CoSi2 (Fm-3m), free-standing 1.32 nm diameter [110] nanowire, 41 atoms per repeat, as Co14Si27
functional: RPBE on rescaled r2SCAN geometries
remark: functionals differ widely on its moments; its moments gain little, and may vanish with more k-points
density of states at the Fermi level: 0.482 states/(eV atom)

Mo (Im-3m), free-standing 1.78 nm thick (110) film, 8 atomic layers
functional: PBEsol on rescaled r2SCAN geometries
density of states at the Fermi level: 0.708 states/(eV atom)

intermetallic Al$_3$Sc (Pm$\bar{3}$m), randomly distributed H interstitials, 2.9 per 100 host sites, initial site from a DFT search
functional: PBEsol
remark: the interstitials may not be on their most stable site
density of states at the Fermi level: 0.34 states/(eV atom)

Rh (Fm$\bar{3}$m), isolated [111] nanowire with a diameter of 0.56 nm, made, 12 atoms per unit cell
functional: RPBE on rescaled r2SCAN geometries
remark: a lower magnetic state may have been missed
density of states at the Fermi level: 1.96 states/(eV atom)

Ru (P6$_3$/mmc), isolated [2$\bar{1}$$\bar{1}$0] nanowire with a diameter of 1.51 nm, made, 36 atoms per unit cell
functional: RPBE on rescaled r2SCAN geometries
remark: functionals differ widely on its moments; its moments gain little, and may vanish with more k-points
density of states at the Fermi level: 1.33 states/(eV atom)

RhAl (Pm-3m), free-standing 0.74 nm thick (100) film, 5 atomic layers, both faces Al-terminated
functional: r2SCAN
remark: magnetic here, unlike the bulk, perhaps spuriously; functionals differ widely on its moments
density of states at the Fermi level: 0.586 states/(eV atom)

structurally amorphous Rh$_{80}$P$_{20}$, formed by rapid cooling of the melt
functional: LDA on PBEsol geometries
remark: a learned potential made the glass
density of states at the Fermi level: 1.2 states/(eV atom)

Ag (Fm$\bar{3}$m), isolated [111] nanowire with a diameter of 1.31 nm, made, 55 atoms per unit cell
functional: RPBE on rescaled r2SCAN geometries
density of states at the Fermi level: 0.297 states/(eV atom)

structurally amorphous LuSi, formed by rapid cooling of the melt
functional: r2SCAN on PBEsol geometries
remark: a learned potential made the glass
density of states at the Fermi level: 0.47 states/(eV atom)
energy above the Cmcm crystal: 0.268 eV/atom

structurally amorphous Ir$_{80}$Al$_{20}$, formed by rapid cooling of the melt
functional: LDA on PBEsol geometries
remark: a learned potential made the glass
density of states at the Fermi level: 0.89 states/(eV atom)

TaN (tantalum nitride) (P$\bar{6}$m2), substrate-free layer, 1.01 nm thick, parallel to the (0001) plane, 7-layer slab, Ta-terminated on both sides
functional: r2SCAN
remark: magnetic here, unlike the bulk, perhaps spuriously; functionals differ widely on its moments; another spin state competes
density of states at the Fermi level: 0.352 states/(eV atom)

WSi$_2$ (tungsten silicide) (I4/mmm), substrate-free layer, 1.95 nm thick, parallel to the (001) plane, 15-atomic-layer slab, Si-terminated on both sides, unrelaxed spacing of 1.29 Å to the subsurface W layer
functional: PBEsol on rescaled r2SCAN geometries
density of states at the Fermi level: 0.204 states/(eV atom)